| Compound | System | Method | Remark | Isotropic ¹H hyperfine coupling [MHz] | Principal ¹H hyperfine value (smallest in size) [MHz] | Principal ¹H hyperfine value (middle in size) [MHz] | Principal ¹H hyperfine value (largest in size) [MHz] |
|---|---|---|---|---|---|---|---|
| amorphous InGaZnO4 of low density (5.24 g/cm³) | H atom (neighbours Zn at 1.54 Å (which has 3 O), In at 2.31 Å (6 O); nearest O at 2.47 and 2.55 Å) at an O vacancy with one H 4.1 Å away (charge 0; as H on metal; the missing O was bonded to 2 In and 1 Zn; the metals nearest to the vacant site are In at 1.8 Å, In at 1.9 Å, Zn at 2.2 Å, Zn at 2.5 Å and In at 3.5 Å) | DFT (r2SCAN) | not checked against measurements; a learned potential made the glass; this form is never the stable one in HSE06 | 10.2 | 9.3 | 9.7 | 11.5 |
| non-crystalline Ga-Zn oxide of metal composition Ga:Zn = 5:1 | H atom (neighbours Ga at 1.62 Å (which has 3 O), Zn at 1.79 Å (3 O); nearest O at 2.58 and 2.61 Å) at an O vacancy with one H 2.2 Å away (charge 0; as H on metal; the missing O was bonded to 2 Ga and 1 Zn; the metals nearest to the vacant site are Ga at 1.8 Å, Ga at 2.0 Å, Zn at 2.4 Å, Ga at 3.1 Å and Ga at 3.1 Å) | DFT (r2SCAN) | not checked against measurements; a learned potential made the glass; this form is never the stable one in HSE06 | 6.3 | 4.1 | 5.0 | 9.9 |